Crystal & Space group & System & Theory & Remark & Vibrational frequency below which modes carry 50% of the phonon heat flux [THz] & Phonon mean free path Λ corresponding to a normalized cumulative thermal conductivity of 50% [nm] \\
\hline
cubic BAs & F-43m & interstitial W, neutral, 1e20 defects/cm³, 300 K, relaxation-time approximation & r2SCAN + T-matrix and Boltzmann transport & this method missed its lab check; rough, as a distortion around the defect is nearly unstable & 1.1 & 1500 \\
wurtzite ZnO & P63mc & Br on O's site, charge +1, no free-carrier scattering, 1e20 defects/cm³, 300 K, relaxation-time approximation & r2SCAN + T-matrix and Boltzmann transport & this method missed its lab check on dopants that give free carriers; the defect's scattering is probably a little low & 1.9 & 81 \\
monoclinic HfO2 & P21/c & As on O's site, threefold O site, charge +5, As relaxed off the site, like an interstitial beside a vacancy, no free-carrier scattering, 1e20 defects/cm³, 300 K, relaxation-time approximation & PBEsol (partly with r2SCAN force constants) + T-matrix and Boltzmann transport & the same calculation in r2SCAN missed its lab check on dopants that give free carriers; the defect's scattering is probably a little low; the host's anharmonic force constants fit less well than usual & 1.9 & 27 \\